First-principles data

formula & system & theory & Si–O(leaving group) Wiberg bond index & intrinsic atomic orbital partial charge on the central silicon atom [e] & leaving-oxygen IAO charge [e] & Wiberg bond order of the new Si–F bond \\
\hline
second intermediate in the aqueous cleavage of the Si-O bond of SiH3-OH by HF & 3 further explicit waters, etchant at 1 mol/L, associative path; at this point: adduct & ωB97M-V/SMD//B3LYP-D4 & 0.19 & 1.07 & -0.72 & 0.53 \\